At the r2SCAN level, tetragonal ZnMg5 (space group P4/mmm) shows a lightness (L*) of 97, a CIELAB a* of 0.00, a CIE 1976 b* coordinate of 0.00 and a CIELAB chroma C* of 0.00.
According to r2SCAN, orthorhombic Au2MoTi2 (space group Cmmm) has a lightness (L*) of 82, a CIELAB a* of -2, a CIE 1976 b* coordinate of 4 and a CIELAB chroma C* of 4.
According to r2SCAN, orthorhombic Ga6Ir5Ru (space group Immm) has a lightness (L*) of 74, a CIELAB a* of 1, a CIE 1976 b* coordinate of 2 and a CIELAB chroma C* of 2.
At the r2SCAN level, tetragonal In3Rh4Li (space group I4/mmm) shows a lightness (L*) of 79, a CIELAB a* of -2, a CIE 1976 b* coordinate of 2 and a CIELAB chroma C* of 3.
At the r2SCAN level, tetragonal Ru2NiMo (space group P4/mmm) shows a lightness (L*) of 87, a CIELAB a* of 1, a CIE 1976 b* coordinate of 0.00 and a CIELAB chroma C* of 1.
At the r2SCAN level, trigonal Zn3Pt2Sc4 (space group P-3m1) shows a lightness (L*) of 78, a CIELAB a* of 5, a CIE 1976 b* coordinate of 15 and a CIELAB chroma C* of 16.
According to r2SCAN, rhombohedral Hf8C4ON3 (space group R-3m) has a lightness (L*) of 78, a CIELAB a* of 2, a CIE 1976 b* coordinate of 43 and a CIELAB chroma C* of 43.
According to r2SCAN, monoclinic ordered AgTe0.5S0.5 (space group C2) has a lightness (L*) of 78, a CIELAB a* of -5, a CIE 1976 b* coordinate of 13 and a CIELAB chroma C* of 14.
At the r2SCAN level, orthorhombic Sn8In3Sr3 (space group Immm) shows a lightness (L*) of 85, a CIELAB a* of 0.00, a CIE 1976 b* coordinate of 0.00 and a CIELAB chroma C* of 0.00.
At the r2SCAN level, TbNi2Sb2 (space group P4/nmm) shows a lightness (L*) of 77, a CIELAB a* of -1, a CIE 1976 b* coordinate of 4 and a CIELAB chroma C* of 4.
At the r2SCAN level, hexagonal ordered Cu3Sn0.5Ge0.5 (space group P-6m2) shows a lightness (L*) of 86, a CIELAB a* of -4, a CIE 1976 b* coordinate of 14 and a CIELAB chroma C* of 14.
According to r2SCAN, orthorhombic Ru2BaGe2 (space group Fddd) has a lightness (L*) of 75, a CIELAB a* of -6, a CIE 1976 b* coordinate of 6 and a CIELAB chroma C* of 8.
At the r2SCAN level, orthorhombic Ag5Mg7Ca (space group Imm2) shows a lightness (L*) of 93, a CIELAB a* of -1, a CIE 1976 b* coordinate of 9 and a CIELAB chroma C* of 9.
At the r2SCAN level, monoclinic Sc6P2S3 (space group C2/m) shows a lightness (L*) of 67, a CIELAB a* of 11, a CIE 1976 b* coordinate of 15 and a CIELAB chroma C* of 19.
At the r2SCAN level, orthorhombic In4IrMg (space group Pmma) shows a lightness (L*) of 83, a CIELAB a* of 0.00, a CIE 1976 b* coordinate of 0.00 and a CIELAB chroma C* of 1.
At the r2SCAN level, orthorhombic GaCu2Pt3 (space group Cmmm) shows a lightness (L*) of 79, a CIELAB a* of 3, a CIE 1976 b* coordinate of 1 and a CIELAB chroma C* of 3.